Calculated properties

At the DFT-r2SCAN level, CaNi₂As₂ (I4/mmm) shows a formation enthalpy of -0.73 eV atom⁻¹.
According to DFT-r2SCAN, Y₃Pd₂Ga₉ (Immm) has a formation enthalpy of -0.71 eV atom⁻¹.
According to DFT-r2SCAN, Sr2Pd3Si5 (Ibam) has a formation enthalpy of -0.66 eV atom⁻¹.
At the DFT-r2SCAN level, Sc₃NiC₄ (Immm) shows a formation enthalpy of -0.54 eV atom⁻¹.
According to DFT-r2SCAN, Cu3Sn (P63/mmc) has a formation enthalpy of 0.03 eV atom⁻¹. In the lab, Cu3Sn (phase not stated) shows a formation enthalpy of -30.1 kJ/mol.
According to DFT-HSE06, magnesium hafnate (R3̄) has a formation enthalpy of -3.25 eV atom⁻¹.
According to DFT-r2SCAN, CaYRuH₆ (F4̄3m) has a formation enthalpy of -0.63 eV atom⁻¹.
At the r2SCAN+rVV10 level, ZrCoGe (Pnma) shows a formation enthalpy of -0.71 eV atom⁻¹.
According to DFT-r2SCAN, layered LiRhO2 (R-3m) has a formation enthalpy of -1.43 eV atom⁻¹.
At the DFT-r2SCAN level, Mn₉Fe₄Ga₁₁ (Cmmm) shows a formation enthalpy of -0.12 eV atom⁻¹.
At the DFT-r2SCAN level, U3Co2Si7 (Cmmm) shows a formation enthalpy of -0.51 eV atom⁻¹.
According to DFT-r2SCAN, TaGa₃ (I4/mmm) has a formation enthalpy of -0.20 eV atom⁻¹.